DFT results

| Compound | Symmetry | System | Method | Result | lab value |
|---|---|---|---|---|---|
| LiCa2C3H | P4/mbm | missing carbon atom (VC), 2d position, fractional coordinates 0, 0.5, 0 | r2SCAN with HSE06 band edges | number of unpaired spins in charge state +2 0.00; number of unpaired spins in charge state +1 1; number of unpaired spins in charge state 0 2; number of unpaired spins in charge state -1 1; number of unpaired spins in charge state -2 0.00 | - |
| Ba2AsSe3Br | Pnma | tin at the arsenic position (SnAs), optimal growth conditions for forming the defect | r2SCAN+rVV10 with HSE06 band edges | formation energy in the +1 charge state with the Fermi level at the valence band maximum 0.53 eV; formation energy in the 0 charge state with the Fermi level at the valence band maximum 1.11 eV; formation energy in the -1 charge state with the Fermi level at the valence band maximum 1.97 eV | - |
| TiPt8(301) slab | I4/mmm | outermost layer TiPt8, subsurface TiPt8 | DFT (r2SCAN) | out-of-plane displacement of outer titanium atoms (positive away from the slab centre) -0.14 Å | - |
| CoAsS | Pmn21 | - | DFT (r2SCAN) | E_hull 0.0 meV atom⁻¹; cohesive energy (E_coh) 4.00 eV/atom; volumetric mass density 6.25 g/cm3 | CoAsS (Pca21): density 6.33 g/cm³ |